Simulation summary

Compound; System; Theory; Remark; Result
isolated Mo adatom on a pseudomorphic Rh monolayer on Ru(0001); -; r2SCAN+rVV10; "not checked against measurements; the added element's arrangement is assumed"; hopping barrier along the easiest diffusion direction 0.536 eV
bare Cu(111); "reaction Hf(NEtMe)4 → Hf(NEtMe)3* + NEtMe* (Hf(NEtMe)4 = tetrakis(ethylmethylamido)hafnium) at a full inhibitor layer of butylphosphonic acid (bound by BuPO3H2 → PC4H10O3* + ½ H2; 5.4 per nm²), less one molecule per cell,, 1.48 nm² cell, gas at 10 Pa"; transition-state theory on rev-vdW-DF2//r2SCAN+rVV10; "not checked against measurements; a surface atom is drawn up, over an unknown barrier; from a constrained structure, not a true saddle; the inhibitors move aside, over an unknown barrier; the reference layer relaxed to a lower form; with estimated vibrations"; log10(k/s⁻¹) from the adsorbed state at 250 °C -24.0
a free-standing (010) film of 6 cation layers cut from polar orthorhombic (Pca21) ZrO2; polar axis c, with 2 HF taken up on each face per 27 Å² cell; one-shot HSE06 on r2SCAN+rVV10 orbitals and geometries; "this method missed its lab check; sensitive to the arrangement of H; the k-mesh can miss a band edge"; "bulk-based ionization potential (IP) of the surface with higher E_vac 8.03 eV; depth of the bulk valence band maximum below the lower of the two surface vacuum levels 7.88 eV"
c-Si; Cl at a substitutional site (Cl(Si)), lowest-energy structure taken separately for each charge; HSE06; the spin is unsure; "defect relaxation volume in charge state +1 at EF = E_VBM 10.9 Å3; defect relaxation volume in charge state +1 at EF = E_CBM 8.0 Å3; minimum dE_f/dε over defect orientations for biaxial tensile strain in the (001) plane, q = +1, EF at the VBM -111 meV/%; maximum dE_f/dε over defect orientations for biaxial tensile strain in the (001) plane, q = +1, EF at the VBM -28 meV/%; minimum ∂E_form/∂ε over orientations, uniaxial tension along [110] with lateral relaxation, charge state +1, Fermi level at Ev -52 meV/%; maximum strain derivative of the defect formation energy over orientations, uniaxial tension along [110], charge state +1, Fermi level at the VBM 13 meV/%"